DFT results

When Cu$_4$OS [P-43m] is calculated with GGA-PBEsol, the energy of formation is -0.23 eV per atom. When AlIn$_5$P$_5$As [P1] is calculated with GGA-PBE, the energy of formation is -0.28 eV per atom. We ran GGA-PBEsol on B3 AlP and found that its energy of formation is -0.57 eV per atom. Measurements on AlP (F-43m) find a formation enthalpy of -39.8 kcal/mol (298 K). We ran PET-OMat-S+D3(BJ) (machine-learned potential) on a sheet of As4Se3S3 and found that its energy of formation is -0.03 eV per atom. When Mg2ZnO3 [Immm] is calculated with SCAN (remark: doubtful: it includes the strain energy of another functional's geometry), the energy of formation is -2.56 eV per atom. We ran MS2 on Rb$_2$TeSe$_4$ [C2/m] (remark: doubtful: it includes the strain energy of another functional's geometry) and found that its energy of formation is -0.70 eV per atom. We ran r2SCAN+D3(BJ) on Cd$_2$AsI [P3m1] (remark: doubtful: it includes the strain energy of another functional's geometry) and found that its energy of formation is -0.39 eV per atom. We ran PET-OMAD-S (machine-learned potential) on Al$_2$BP$_3$ [I-4m2] and found that its energy of formation is -0.32 eV per atom. We ran MACE-MPA-0 (machine-learned potential) on Ti4TaMo2Al9 [Pmmm] and found that its energy of formation is -0.34 eV per atom. When InAlGa2Sb4 [Pmm2] is calculated with r²SCAN, the energy of formation is -0.23 eV per atom. When HfNb$_3$N$_4$ [Imm2] is calculated with PET-OMat-S (machine-learned potential), the energy of formation is -1.25 eV per atom. When a sheet of InGaSe2 [R3m] (1 layer) is calculated with PET-OMat-S+D3(BJ) (machine-learned potential), the energy of formation is -0.44 eV per atom. We ran PET-OMAD-S (machine-learned potential) on ordered Hf$_{0.25}$Ti$_{0.75}$N [Pm-3m] and found that its energy of formation is -1.93 eV per atom. When Y$_7$InO$_{12}$ [Pm] is calculated with SevenNet-0 (machine-learned potential), the energy of formation is -3.25 eV per atom. We ran PET-OMAD-S (machine-learned potential) on TaW$_2$Mo$_2$C$_5$ [P3m1] and found that its energy of formation is -0.26 eV per atom. When ordered Ba$_{0.5}$Sr$_{0.5}$Sb$_3$ [P4/mmm] is calculated with MACE-MPA-0 (machine-learned potential), the energy of formation is -0.41 eV per atom. When Cs$_2$HfF$_6$ [P-3m1] is calculated with GGA-PBE, the energy of formation is -3.49 eV per atom. When SrPd2As2 [I4/mmm] is calculated with PBE+rVV10L (remark: doubtful: it includes the strain energy of another functional's geometry), the energy of formation is -0.76 eV per atom. We ran PET-OMat-S (machine-learned potential) on Be$_2$SiGeAs$_4$ [I-4] and found that its energy of formation is -0.20 eV per atom. When Sn$_2$GeSi$_3$N$_8$ [Pm] is calculated with DFT-LDA, the energy of formation is -0.74 eV per atom. We ran GGA-PBE on Pd2GeSi [Pmn21] (remark: doubtful: it includes the strain energy of another functional's geometry) and found that its energy of formation is -0.48 eV per atom. We ran DFT-LDA on Ge$_6$SiC$_3$ [Cm] and found that its energy of formation is 0.45 eV per atom. We ran GGA-PBE on Pb2SSe [R-3m] and found that its energy of formation is -0.55 eV per atom. When Zr$_6$CoAl$_2$ [P-62m] is calculated with GGA-PBE (remark: doubtful: it includes the strain energy of another functional's geometry), the energy of formation is -0.35 eV per atom.